First-principles data

Ta₅NbAs₂P₄ (P1, triclinic) was studied in PET-MAD-S 1.6 (machine-learned potential), where its bulk modulus B equals 170 GPa.
MgCdZn₄Se₄STe (P1, triclinic) was studied in PET-OMAD-S+D3(BJ) (machine-learned potential), where its bulk modulus B equals 61 GPa.
MgAg2SiS4 (I-4) was studied in GGA-PBEsol, where its bulk modulus B equals 67 GPa.
Within GGA-PBEsol, Al3BP4 (Cm) is found to have a bulk modulus B of 96 GPa.
Within HSEsol, Cs₂SrMnI₆ (Fm3̄m, cubic) is found to have a bulk modulus B of 19 GPa.
AgZrZn₂ (P4/mmm, tetragonal) was studied in GGA-PBEsol, where its bulk modulus B equals 114 GPa.
NbRhPb (F4̄3m, cubic) was studied in PET-OMat-S (machine-learned potential), where its bulk modulus B equals 145 GPa.
Ba2TcH7 (Cm) was studied in GGA-PBEsol, where its bulk modulus B equals 38 GPa.